Formula; Case; Functional; Remark; Result
m-ZrO₂ (001) slab in vacuum (P21/c, 6 cation layers); 1 Ge_Zr in a bare 2×1 cell of 54 Å², dopants in the innermost layers; one-shot HSE06 on r2SCAN+rVV10 orbitals and geometries; "not checked against measurements; the doped film is only metastable"; solution energy (taking up rutile GeO2 and giving off monoclinic ZrO2) 0.613 eV per Ge
m-Hf₀.₅Zr₀.₅O₂ (1̄11) slab in vacuum (P21/c, 6 cation layers); Hf and Zr in alternate planes, with 2 H2O taken up on each face, doped with 1 Ge for Hf per 44 Å² cell, dopants in the middle layers; one-shot HSE06 on r2SCAN+rVV10 orbitals and geometries; not checked against measurements; solution energy (taking up rutile GeO2 and giving off monoclinic HfO2) 1.137 eV per Ge